{"formula": "hydroxylated monoclinic HfO₂ (1̄11) facet with 2.3 terminal OH and 2.3 μ-OH groups per nm²", "case": "surface Hf atom (bonded to 6 O, and to O of the adsorbate; 1.6 Å below the adsorbate-free surface's top heavy atom) beside the adsorbed product of the step O-H* + O-Hf(OH)3* → (O)2Hf(OH)2* + H2O (earlier: HfCl4 binds at O-H and loses Cl as HCl, then H2O replaces the grafted group's Cl with OH, releasing HCl (three times)), adsorbed at a surface density of 0.76 × 10¹⁴ per cm²", "xc": "PBEsol ΔSCF on r2SCAN+rVV10 geometries", "remark": "its lab check passed, but had no case like this; its calibration, in a metal, may not carry over; the product may have lower forms; less sure for a transition metal in a compound", "core-level Hf 4f7/2 binding energy (from the vacuum level of the adsorbate-free surface, calibrated to one measured line) [eV]": 21.25}